Computed values

Crystal, System, Method, Remark, m(Si2Br5) within the atomic spheres at t = 59.45 fs [Bohr magnetons], m(Si2Br5) within the atomic spheres at t = 138.94 fs [Bohr magnetons], m(Si2Br5) within the atomic spheres at t = 365.5 fs [Bohr magnetons], m(Si2Br5) within the atomic spheres at t = 683.47 fs [Bohr magnetons], m(Si2Br5) within the atomic spheres at t = 961.7 fs [Bohr magnetons], m(Si2Br5) within the atomic spheres at t = 1231.97 fs [Bohr magnetons]
initially clean Si(100)-p(2×2) (asymmetric dimers) with 13.5 Br/nm² added, "recoil ejection of Si2Br5 from the surface, kick along the outward normal to the group Si2Br5 as a whole, which has 1 Si-Si bond to the surface and whose Si lies 3.48 Å below the highest atom, 1.18 nm² cell at 0 K, one trajectory after a recoil of 1.925 eV", r²SCAN molecular dynamics, "may be off, as the trajectory didn't conserve energy well", 0.00, 0.00, 0.48, 0.50, 0.48, 0.49